Sn3Si6C (Imm2)
functional: r²SCAN+D3(BJ)
formation energy: 0.36 eV per atom

(100)-oriented Li2GeF6 surface (P4_2/mnm), thickness t = 9.2 Å
functional: DFT-PBEsol
electron affinity: 4.75 eV